a shorted capacitor of wurtzite AlN (0001) between C-ended TiC(111) electrodes, 8 cation planes thick, rock-salt TiC strained to fit the film, abrupt single-domain model, at the interface that the polarization points away from
functional: r²SCAN+rVV10
remark: not checked against measurements
areal density of N(film)–C(electrode) contacts: 12.0 per nm²
minimum N(film)–C(electrode) interatomic distance d$_{min}$: 1.43 Å
average N–C contact length (N in the film, C in the electrode): 1.43 Å